At the GGA-PBEsol level, the (0001) surface of Pd in R-3m (6.8 Å film) shows a DOS within ~0.2 eV of EF of 2.511 states/eV per atom.